We ran DFT-PBEsol on a neutral rhodium vacancy (13-fold site) in YHf2Rh3 [P4/mmm, tetragonal] (supercell size: 24 atoms) and found that its density of states N(E) averaged over approximately E_F ± 0.4 eV is 0.751 states/eV per atom. When the (0001) face of D024 ZrPt3 [P6_3/mmc, hexagonal] (6.9 Å slab) is calculated with PET-OMAD-S (machine-learned potential), the specific surface energy is 1.87 J m⁻². We ran DFT-PBEsol on a neutral titanium vacancy in HfTiN2 [I4_1/amd, tetragonal] (32-atom cell, μ_i = μ_i(pure element)) and found that its defect formation enthalpy ΔH_f is 2.92 eV. We ran DFT-HSE06 on a calcium dopant on a strontium site in SrNiSn3 [I4mm, tetragonal] (1-in-5 replacement) and found that its substitution energy is 0.38 eV.